DFT results

[r2SCAN+U] orthorhombic Li₂NiO₂: rms displacement at 298 K (O, a) = 0.065 Å, rms displacement at 298 K (O, b) = 0.090 Å, rms displacement at 298 K (O, c) = 0.069 Å
[r2SCAN+rVV10] Cs₂Ag₂ThSe₄ (C2/m): rms displacement at 298 K (Cs, a) = 0.137 Å, rms displacement at 298 K (Cs, b) = 0.144 Å, rms displacement at 298 K (Cs, c) = 0.130 Å, rms displacement at 298 K (Ag, a) = 0.131 Å, rms displacement at 298 K (Ag, b) = 0.139 Å, rms displacement at 298 K (Ag, c) = 0.152 Å
[r²SCAN] Sr2HoRuO6 (P21/c): rms displacement at 298 K (Ru, a) = 0.053 Å, rms displacement at 298 K (Ru, b) = 0.053 Å, rms displacement at 298 K (Ru, c) = 0.053 Å, rms displacement at 298 K (O, a) = 0.087 Å, rms displacement at 298 K (O, b) = 0.091 Å, rms displacement at 298 K (O, c) = 0.089 Å
[r2SCAN+rVV10] thallium(I) trithiocarbonate (C2/c): rms displacement at 298 K (Tl, a) = 0.194 Å, rms displacement at 298 K (Tl, b) = 0.203 Å, rms displacement at 298 K (Tl, c) = 0.180 Å, rms displacement at 298 K (C, a) = 0.138 Å, rms displacement at 298 K (C, b) = 0.153 Å, rms displacement at 298 K (C, c) = 0.146 Å
[r²SCAN] EuCuSF (P4/nmm): rms displacement at 298 K (F, c) = 0.103 Å, rms displacement at 298 K (F, perpendicular to c) = 0.094 Å
[r2SCAN+U] La2BiNiO6 (P21/c): rms displacement at 298 K (Ni, a) = 0.070 Å, rms displacement at 298 K (Ni, b) = 0.072 Å, rms displacement at 298 K (Ni, c) = 0.070 Å, rms displacement at 298 K (O, a) = 0.095 Å, rms displacement at 298 K (O, b) = 0.095 Å, rms displacement at 298 K (O, c) = 0.098 Å
[r2SCAN+rVV10] K2PtAs2 (Cmcm): rms displacement at 298 K (As, a) = 0.132 Å, rms displacement at 298 K (As, b) = 0.137 Å, rms displacement at 298 K (As, c) = 0.131 Å
[r2SCAN+rVV10] ReO2F3 (P21/c): rms displacement at 298 K (F, a) = 0.136 Å, rms displacement at 298 K (F, b) = 0.143 Å, rms displacement at 298 K (F, c) = 0.140 Å